Computed values

Ba₂Sr₂Cu₂MgScO₅TeSeF (space group P4/nmm) by HSE06+D3 → calculated band gap 2.50 eV